DFT results

formula; space group; functional; result
tetragonal Ni2RhAu; P4/mmm, #123; DFT (r2SCAN); "resistivity times mean free path along worst axis 10.6 ×10⁻¹⁶ Ω m²; spin polarisation of current 33 %"
orthorhombic TaNiRuIr; Pmmm, #47; DFT (r2SCAN); resistivity times mean free path along worst axis 14.3 ×10⁻¹⁶ Ω m²
NiRh; C2/m; DFT (r2SCAN); "resistivity times mean free path along worst axis 7.48 ×10⁻¹⁶ Ω m²; spin polarisation of current -11 %"
rhombohedral V8W5; R-3m, #166; DFT (r2SCAN); resistivity times mean free path along worst axis 26.0 ×10⁻¹⁶ Ω m²
tetragonal SrPtAuIn2; P4/nmm, #129; DFT (r2SCAN); resistivity times mean free path along worst axis 25.7 ×10⁻¹⁶ Ω m²
Nb12PtSn3; Pmmm; DFT (r2SCAN); resistivity times mean free path along worst axis 28.6 ×10⁻¹⁶ Ω m²
triclinic Hf2Ti4TaNb2; P-1, #2; DFT (r2SCAN); resistivity times mean free path along worst axis 27.9 ×10⁻¹⁶ Ω m²
orthorhombic Pd2NiSi; Cmcm, #63; DFT (r2SCAN); resistivity times mean free path along worst axis 14.9 ×10⁻¹⁶ Ω m²
tetragonal Ti2ON; P4/mmm, #123; DFT (r2SCAN); resistivity times mean free path along worst axis 6.80 ×10⁻¹⁶ Ω m²
hexagonal Ti3RhPtIn3; P-6, #174; DFT (r2SCAN); "resistivity times mean free path along worst axis 49.9 ×10⁻¹⁶ Ω m²; spin polarisation of current 3 %"
Ca2Ir3O8; R-3m; DFT (r2SCAN); "resistivity times mean free path along worst axis 466 ×10⁻¹⁶ Ω m²; spin polarisation of current -47 %"
orthorhombic Y2InPb3; Cmmm, #65; DFT (r2SCAN); resistivity times mean free path along worst axis 19.1 ×10⁻¹⁶ Ω m²
orthorhombic Sc5Mg3; Cmmm, #65; DFT (r2SCAN); resistivity times mean free path along worst axis 23.8 ×10⁻¹⁶ Ω m²
hexagonal Nb2Ni3Cu; P63/mmc, #194; DFT (r2SCAN); "resistivity times mean free path along worst axis 15.6 ×10⁻¹⁶ Ω m²; spin polarisation of current -9 %"
trigonal La2Co3; P-3m1, #164; r2SCAN+rVV10; "resistivity times mean free path along worst axis 63.1 ×10⁻¹⁶ Ω m²; spin polarisation of current 60 %"
tetragonal MnRh5Ga4; P4/mmm, #123; DFT (r2SCAN); "resistivity times mean free path along worst axis 29.9 ×10⁻¹⁶ Ω m²; spin polarisation of current 19 %"
MoPd2Au; R3m; DFT (r2SCAN); resistivity times mean free path along worst axis 15.4 ×10⁻¹⁶ Ω m²
tetragonal CaRuIrB2; I-4m2, #119; DFT (r2SCAN); resistivity times mean free path along worst axis 39.3 ×10⁻¹⁶ Ω m²
orthorhombic ScMnGa2; Cmcm, #63; DFT (r2SCAN); "resistivity times mean free path along worst axis 22.4 ×10⁻¹⁶ Ω m²; spin polarisation of current 2 %"
PdAu2Ga6; Immm; DFT (r2SCAN); resistivity times mean free path along worst axis 10.8 ×10⁻¹⁶ Ω m²
CaCu6Al6; Immm; DFT (r2SCAN); resistivity times mean free path along worst axis 16.7 ×10⁻¹⁶ Ω m²
monoclinic Ba8Ag2P; C2/m, #12; DFT (r2SCAN); resistivity times mean free path along worst axis 136 ×10⁻¹⁶ Ω m²
monoclinic Tl3YSn2Se6; C2/m, #12; r2SCAN+rVV10; resistivity times mean free path along worst axis 50.9 ×10⁻¹⁶ Ω m²
tetragonal Rh2ZnGa2; P4/mbm, #127; DFT (r2SCAN); resistivity times mean free path along worst axis 17.2 ×10⁻¹⁶ Ω m²